1. rhombohedral InSbSe$_3$ (R3m): PBEsol+D3 volume 25.1 Å³ per atom